Computed values

Formula & Symmetry & System & Theory & Remark & Result \\
\hline
Ti$_{6}$C$_{5}$(110) surface & No. 12 & 13.1 Å thick layer & vdW-DF3-opt1 & - & D(E) averaged from about 0.2 eV below to about 0.2 eV above E$_{F}$ 0.440 states/eV per atom \\
BaPt$_{4}$Al$_{4}$ & - & slab cut parallel to the (101) plane, approximately 8 Å thick, indexed in the ordered unit cell, with In on the outermost Al sites & HSE & - & D(E) averaged from about 0.2 eV below to about 0.2 eV above E$_{F}$ 0.398 states/eV per atom \\
Y2RhSn & P21/m & (100) surface, 11.6 Å film & r²SCAN & - & D(E) averaged from about 0.2 eV below to about 0.2 eV above E$_{F}$ 0.681 states/eV per atom \\
Ba$_{2}$Mg$_{3}$Pt$_{2}$(110) surface & No. 12 & 8.0 Å thick layer & r²SCAN & - & D(E) averaged from about 0.2 eV below to about 0.2 eV above E$_{F}$ 0.452 states/eV per atom \\
ZrTiMoPd(110) surface & No. 216 & 4.5 Å thick layer & GGA-PBEsol & - & D(E) averaged from about 0.2 eV below to about 0.2 eV above E$_{F}$ 0.760 states/eV per atom \\
AuAl$_{8}$(001) surface & No. 139 & 4.0 Å thick layer & r²SCAN & - & D(E) averaged from about 0.2 eV below to about 0.2 eV above E$_{F}$ 0.468 states/eV per atom \\
HfIrCoAl & F-43m & (110) surface, 6.5 Å film & HISS & - & D(E) averaged from about 0.2 eV below to about 0.2 eV above E$_{F}$ 0.259 states/eV per atom; spin polarization P close to the Fermi level 9.79 %; largest local spin magnetic moment μ$_{spin}$ 1.730 μB \\
Hf$_{2}$Rh$_{6}$C(111) surface & No. 225 & 18.3 Å thick layer & HSE12 & - & D(E) averaged from about 0.2 eV below to about 0.2 eV above E$_{F}$ 0.522 states/eV per atom \\
SrRuGe$_{3}$ & No. 107 & - & vdW-DF-cx & - & D(E) averaged from about 0.2 eV below to about 0.2 eV above E$_{F}$ 0.566 states/eV per atom \\
LaCoNiAs$_{2}$(100) surface & No. 119 & 6.1 Å thick layer & GGA-PBEsol & - & D(E) averaged from about 0.2 eV below to about 0.2 eV above E$_{F}$ 0.816 states/eV per atom; largest local spin magnetic moment μ$_{spin}$ 0.000 μB \\
TiNbSe & P4/nmm & sheet, 1 layer & HSE12+SOC & - & D(E) averaged from about 0.2 eV below to about 0.2 eV above E$_{F}$ 0.397 states/eV per atom \\
IrNiSi & F-43m & (110) surface, 11.5 Å film & HSE & - & D(E) averaged from about 0.2 eV below to about 0.2 eV above E$_{F}$ 0.431 states/eV per atom \\
CaMgPt$_{2}$Al$_{2}$ & No. 164 & - & r²SCAN & - & D(E) averaged from about 0.2 eV below to about 0.2 eV above E$_{F}$ 0.378 states/eV per atom \\
W$_{2}$Rh$_{3}$Zn & No. 123 & - & r²SCAN+SOC & - & D(E) averaged from about 0.2 eV below to about 0.2 eV above E$_{F}$ 0.517 states/eV per atom \\
Mg5Rh6Sn & Cmmm & (010) surface, 19.7 Å film & vdW-DF-cx & doubtful & D(E) averaged from about 0.2 eV below to about 0.2 eV above E$_{F}$ 0.504 states/eV per atom \\
BaZnSn2 & Cmcm & - & HSE12s & - & D(E) averaged from about 0.2 eV below to about 0.2 eV above E$_{F}$ 0.250 states/eV per atom \\
HfTa$_{4}$Nb$_{5}$(101) surface & No. 123 & 6.4 Å thick layer & GGA-PBEsol & - & D(E) averaged from about 0.2 eV below to about 0.2 eV above E$_{F}$ 1.251 states/eV per atom \\
L21 MnPd$_{2}$Sn(110) surface & - & 4.5 Å thick layer & r²SCAN & - & D(E) averaged from about 0.2 eV below to about 0.2 eV above E$_{F}$ 0.524 states/eV per atom; spin polarization P close to the Fermi level 2.35 %; largest local spin magnetic moment μ$_{spin}$ 4.416 μB \\
Pd3Au2Al & Cmmm & (010) surface, 12.4 Å film & DFT-LDA & - & D(E) averaged from about 0.2 eV below to about 0.2 eV above E$_{F}$ 0.285 states/eV per atom \\
Y$_{6}$C$_{2}$NTe$_{3}$(010) surface & No. 12 & 16.9 Å thick layer & SOGGA & - & D(E) averaged from about 0.2 eV below to about 0.2 eV above E$_{F}$ 0.348 states/eV per atom \\
Nb$_{2}$RhAl$_{3}$(10-10) surface & No. 194 & 4.5 Å thick layer & r²SCAN+SOC & - & D(E) averaged from about 0.2 eV below to about 0.2 eV above E$_{F}$ 0.993 states/eV per atom \\
La$_{6}$PSb$_{5}$(010) surface & No. 12 & 20.3 Å thick layer & r²SCAN & - & D(E) averaged from about 0.2 eV below to about 0.2 eV above E$_{F}$ 0.206 states/eV per atom \\
KAgF$_{5}$ & - & slab cut parallel to the (100) plane, approximately 13 Å thick, indexed in the ordered unit cell, with Cl on the outermost F sites & GGA-PBEsol & - & D(E) averaged from about 0.2 eV below to about 0.2 eV above E$_{F}$ 0.316 states/eV per atom \\
NiCuTe & - & slab cut parallel to the (001) plane, approximately 12 Å thick, indexed in the ordered unit cell, with Fe on the outermost Cu sites & DFT-LDA & - & D(E) averaged from about 0.2 eV below to about 0.2 eV above E$_{F}$ 0.804 states/eV per atom; spin polarization P close to the Fermi level -36.95 %; largest local spin magnetic moment μ$_{spin}$ 2.869 μB \\